DFT results

Q: What does DFT-r2SCAN give for Re₄YSi₂ [Cmmm] (partner: sapphire(0001))?
A: The work of adhesion to sapphire(0001) by r2SCAN is 1.64 J/m² and the wetting ratio with sapphire(0001) by r2SCAN is 0.47.

Q: What does DFT-r2SCAN give for GaW₂HfC₂ [P6₃/mmc]?
A: The shear modulus is 124 GPa and the Young's modulus is 319 GPa.

Task: estimate the DFT-PBEsol result for Os₂ReVTi₈B₁₂ [P2/m].
Answer: density 7.97 g/cm³, energy above competing phases 25 meV/atom and states at Fermi level 0.20 per eV per atom

Q: What does r2SCAN+rVV10 with HSE06 band edges give for In(101) deposited on K₂Te(110), lattice match 2 (remark: this method failed a lab check: a barrier's change between two metals on one substrate)?
A: The electron barrier is 0.954 eV and the hole barrier is 1.83 eV.

Q: What does r2SCAN+rVV10 with HSE06 band edges give for Ti₂AlC(0001) deposited on rhombohedral Al₂O₃(0001) (remark: this method failed a lab check: a barrier's change between two metals on one substrate)?
A: The electron barrier is 3.49 eV and the hole barrier is 4.70 eV.

Task: estimate the r2SCAN+rVV10 with HSE06 band edges result for Pnnm Pd2B(010) on Pm-3m BaSnO3(100) (remark: this method failed a lab check: a barrier's change between two metals on one substrate).
Answer: electron barrier 0.129 eV and hole barrier 2.46 eV

Q: What does r2SCAN+rVV10 give for monolayer BiOBr contacted by TiS₂?
A: The unrelaxed work of separation is 0.220 J/m², the spacing is 3.32 Å, the work function of the contact is 5.97 eV and the change of vacuum level on adding the sheet is -0.116 eV.

Task: estimate the r2SCAN+rVV10 result for monolayer SnSe on NiSi2(110).
Answer: unrelaxed work of separation 0.722 J/m², spacing 2.76 Å, work function of the contact 4.96 eV and change of vacuum level on adding the sheet -0.606 eV

Q: What does r2SCAN+rVV10 give for BP(110) with a Cu(110) overlayer (remark: this method failed a lab check: work of separation)?
A: The work of separation is 2.35 J/m².

Task: estimate the r2SCAN+rVV10 with HSE06 band edges result for Pd(111) deposited on WS₂(0001) (remark: this method failed a lab check: a barrier's change between two metals on one substrate).
Answer: electron barrier 0.936 eV and hole barrier 0.568 eV

Task: estimate the DFT-r2SCAN result for SnTi₆O [P6₃/m].
Answer: shear modulus 76 GPa and Young's modulus 191 GPa

Q: What does r2SCAN+rVV10 give for R-3m Ti8C5(01-12) on Fm-3m MgO(100)?
A: The shortest distance across is 2.12 Å and the interface dipole is 2.18 eV.

Task: estimate the r2SCAN+rVV10 result for cubic ZnS(110) with an IrO₂(100) overlayer (remark: this method failed a lab check: work of separation).
Answer: work of separation 1.12 J/m²

Task: estimate the r2SCAN+rVV10 with HSE06 band edges result for Mo₂N(001) deposited on TiO₂(100) (P4₂/mnm) (remark: this method failed a lab check: a barrier's change between two metals on one substrate).
Answer: electron barrier 0.478 eV and hole barrier 2.90 eV

Task: estimate the r2SCAN+rVV10 result for Fm-3m LaS(100) on Fm-3m HoAs(100).
Answer: work of separation 1.80 J/m², shortest distance across 2.90 Å and contact potential -1.97 eV

Q: What does DFT-r2SCAN give for WC-type tantalum(IV) carbide (remark: the magnetic order is undecided)?
A: The largest atomic moment is 0.23 μB, the magnetisation is 0.00 T, the size of the spin polarisation at Fermi level is 0.00 % and the lead of parallel spins over the best other order is -1.6 meV per magnetic atom.

Task: estimate the r2SCAN+rVV10 result for Ge₂Sb₂Te₅(0001) with a CdCl₂(0001) overlayer.
Answer: work of separation 0.195 J/m², shortest distance across 3.65 Å and interface dipole -0.0213 eV

Q: What does r2SCAN+rVV10 give for CuAlS₂(101) with a CaF₂(110) overlayer, lattice match 2?
A: The work of separation is 0.926 J/m², the shortest distance across is 1.74 Å and the interface dipole is -3.38 eV.

Task: estimate the r2SCAN+rVV10 with HSE06 band edges result for Ta(110) on a Hf-ended SrHfO₃(010) (orthorhombic perovskite structure) substrate.
Answer: electron barrier 1.89 eV

Q: What does r2SCAN+rVV10 give for cubic ZnS(110) with a Co₂MnSi(110) overlayer?
A: The shortest distance across is 2.25 Å and the interface dipole is 0.894 eV.

Q: What does r2SCAN+rVV10 with HSE06 band edges give for the MgF₂(100)/ZnSe(100) interface?
A: The valence offset (film less substrate) is -6.20 eV and the conduction offset (film less substrate) is 1.09 eV.

Q: What does r2SCAN+rVV10 with HSE06 band edges give for Fm-3m YN(100) on R-3c AlF3(01-12)?
A: The valence offset (film less substrate) is 9.41 eV and the conduction offset (film less substrate) is -0.271 eV.

Q: What does r2SCAN+rVV10 give for TeO₃(112̄0) with a Pt(111) overlayer, lattice match 2 (remark: this method failed a lab check: work of separation)?
A: The work of separation is 2.09 J/m².

Q: What does r2SCAN+rVV10 give for SrTiO₃(100) with an Au(100) overlayer?
A: The shortest distance across is 2.47 Å and the interface dipole is 0.731 eV.